compound & space group & case & expt. & method & calculated band gap [eV] \\
\hline
InAlN2 & P3m1, no. 156 & -1.5% strain applied along the [0001] axis & Al0.5In0.5N (alloy, wurtzite, P63mc): optical gap = 2.56 eV (film, sputtered on sapphire, degenerate n-type 10^20-10^21 cm-3, Burstein-Moss shifted) & HSE06@PBE & 1.39 \\